Computed values

TaN/o-ZrO2/TaN stack in short circuit ((001)-oriented Pca2_1 film, N-terminated (111) electrodes), 8 cation planes thick, rock-salt TaN strained to fit the film, abrupt single-domain model, polarization counted from cubic fluorite, polarity named as it started, at the interface that the polarization points toward / r2SCAN+rVV10 (remark: not checked against measurements; the film didn't stay uniform, so its phase and any polarization are only the starting ones; an electrode reconstructed; the film reconstructed here) / 2D density of Zr(film)···Ta(electrode) close contacts 25.0 per nm² / d_min(Zr_film–Ta_electrode) 3.01 angstrom / average Zr(film)–Ta(electrode) contact distance 3.55 angstrom